First-principles data

Q: What does r2SCAN+U+rVV10 give for Cu3O2(AsF6) (C2/m)?
A: The plasma frequency is 0.47 eV, the rms band velocity at the Fermi level is 1.76 ×10⁵ m/s, the ρλ is 488 ×10⁻¹⁶ Ω m², the minimum plasma energy ħω_p is 0.17 eV, the maximum plasma energy ħω_p is 0.64 eV and the electrical resistivity times electron mean free path (ρ·λ) for transport along the best axis is 277 ×10⁻¹⁶ Ω m².

Q: What does r²SCAN give for La2Au3Al6 (P-62m, No. 189)?
A: The plasma frequency is 3.53 eV, the rms band velocity at the Fermi level is 4.23 ×10⁵ m/s, the ρλ is 18.9 ×10⁻¹⁶ Ω m², the minimum plasma energy ħω_p is 2.78 eV, the maximum plasma energy ħω_p is 4.68 eV and the electrical resistivity times electron mean free path (ρ·λ) for transport along the best axis is 9.58 ×10⁻¹⁶ Ω m².

Q: What does r²SCAN give for Ni4Rh4Zn (I4/mmm, No. 139)?
A: The plasma frequency is 4.74 eV, the rms band velocity at the Fermi level is 3.87 ×10⁵ m/s, the ρλ is 11.1 ×10⁻¹⁶ Ω m², the minimum plasma energy ħω_p is 4.71 eV, the maximum plasma energy ħω_p is 4.75 eV and the electrical resistivity times electron mean free path (ρ·λ) for transport along the best axis is 10.8 ×10⁻¹⁶ Ω m².

Q: What does r²SCAN give for Nb4ZnC2S (P-6m2, No. 187)?
A: The plasma frequency is 4.01 eV, the rms band velocity at the Fermi level is 4.25 ×10⁵ m/s, the ρλ is 13.8 ×10⁻¹⁶ Ω m², the minimum plasma energy ħω_p is 3.69 eV, the maximum plasma energy ħω_p is 4.16 eV and the electrical resistivity times electron mean free path (ρ·λ) for transport along the best axis is 12.9 ×10⁻¹⁶ Ω m².

Task: estimate the r2SCAN+rVV10 result for Y5Bi4S (I4/m).
Answer: plasma frequency 2.97 eV, rms band velocity at the Fermi level 6.48 ×10⁵ m/s, ρλ 36.6 ×10⁻¹⁶ Ω m², minimum plasma energy ħω_p 2.91 eV, maximum plasma energy ħω_p 3.08 eV and electrical resistivity times electron mean free path (ρ·λ) for transport along the best axis 34.3 ×10⁻¹⁶ Ω m²

Q: What does r²SCAN give for Ba3IrZn2 (Pnma, No. 62)?
A: The plasma frequency is 1.69 eV, the rms band velocity at the Fermi level is 2.17 ×10⁵ m/s, the ρλ is 41.2 ×10⁻¹⁶ Ω m², the minimum plasma energy ħω_p is 1.41 eV, the maximum plasma energy ħω_p is 2.11 eV and the electrical resistivity times electron mean free path (ρ·λ) for transport along the best axis is 29.2 ×10⁻¹⁶ Ω m².

Q: What does r²SCAN give for CaAu5 (F-43m, No. 216)?
A: The plasma frequency is 4.62 eV, the rms band velocity at the Fermi level is 8.15 ×10⁵ m/s and the ρλ is 19.8 ×10⁻¹⁶ Ω m².

Q: What does r²SCAN give for Ac2MgGa7 (P-4m2)?
A: The plasma frequency is 4.16 eV, the rms band velocity at the Fermi level is 7.31 ×10⁵ m/s, the ρλ is 22.9 ×10⁻¹⁶ Ω m², the minimum plasma energy ħω_p is 2.61 eV, the maximum plasma energy ħω_p is 4.75 eV and the electrical resistivity times electron mean free path (ρ·λ) for transport along the best axis is 18.5 ×10⁻¹⁶ Ω m².

Q: What does r²SCAN give for ScMgIn2 (P4/mmm, No. 123)?
A: The plasma frequency is 4.95 eV, the rms band velocity at the Fermi level is 8.12 ×10⁵ m/s, the ρλ is 16.9 ×10⁻¹⁶ Ω m², the minimum plasma energy ħω_p is 4.93 eV, the maximum plasma energy ħω_p is 5.00 eV and the electrical resistivity times electron mean free path (ρ·λ) for transport along the best axis is 16.6 ×10⁻¹⁶ Ω m².

Task: estimate the r²SCAN result for NiRuAl2 (Fm-3m, No. 225).
Answer: plasma frequency 4.88 eV, rms band velocity at the Fermi level 5.28 ×10⁵ m/s and ρλ 13.5 ×10⁻¹⁶ Ω m²

Q: What does r²SCAN give for TaNi2Zn (P4/mmm)?
A: The plasma frequency is 5.46 eV, the rms band velocity at the Fermi level is 5.23 ×10⁵ m/s, the ρλ is 9.03 ×10⁻¹⁶ Ω m², the minimum plasma energy ħω_p is 4.73 eV, the maximum plasma energy ħω_p is 5.80 eV and the electrical resistivity times electron mean free path (ρ·λ) for transport along the best axis is 7.63 ×10⁻¹⁶ Ω m².

Task: estimate the r2SCAN+rVV10 result for Ba3PAt2 (C2/m, No. 12).
Answer: plasma frequency 2.42 eV, rms band velocity at the Fermi level 4.41 ×10⁵ m/s, ρλ 38.7 ×10⁻¹⁶ Ω m², minimum plasma energy ħω_p 2.07 eV, maximum plasma energy ħω_p 2.58 eV and electrical resistivity times electron mean free path (ρ·λ) for transport along the best axis 34.0 ×10⁻¹⁶ Ω m²

Q: What does r²SCAN give for Mg2Ir5ZnP2 (P4/mbm, No. 127)?
A: The plasma frequency is 4.05 eV, the rms band velocity at the Fermi level is 5.84 ×10⁵ m/s, the ρλ is 18.9 ×10⁻¹⁶ Ω m², the minimum plasma energy ħω_p is 2.86 eV, the maximum plasma energy ħω_p is 5.73 eV and the electrical resistivity times electron mean free path (ρ·λ) for transport along the best axis is 9.93 ×10⁻¹⁶ Ω m².

Q: What does r²SCAN give for LaRh2GeP (P4/nmm)?
A: The plasma frequency is 3.72 eV, the rms band velocity at the Fermi level is 4.08 ×10⁵ m/s, the ρλ is 15.5 ×10⁻¹⁶ Ω m², the minimum plasma energy ħω_p is 2.22 eV, the maximum plasma energy ħω_p is 4.27 eV and the electrical resistivity times electron mean free path (ρ·λ) for transport along the best axis is 11.9 ×10⁻¹⁶ Ω m².

Q: What does r²SCAN give for Sr3Cu4Si2 (C2/m, No. 12)?
A: The plasma frequency is 2.95 eV, the rms band velocity at the Fermi level is 4.28 ×10⁵ m/s, the ρλ is 26.5 ×10⁻¹⁶ Ω m², the minimum plasma energy ħω_p is 1.92 eV, the maximum plasma energy ħω_p is 4.10 eV and the electrical resistivity times electron mean free path (ρ·λ) for transport along the best axis is 15.8 ×10⁻¹⁶ Ω m².

Task: estimate the r2SCAN+U+rVV10 result for CuMnI4 (I-4, No. 82).
Answer: plasma frequency 1.51 eV, rms band velocity at the Fermi level 2.08 ×10⁵ m/s, ρλ 53.8 ×10⁻¹⁶ Ω m², minimum plasma energy ħω_p 1.39 eV, maximum plasma energy ħω_p 1.73 eV and electrical resistivity times electron mean free path (ρ·λ) for transport along the best axis 44.4 ×10⁻¹⁶ Ω m²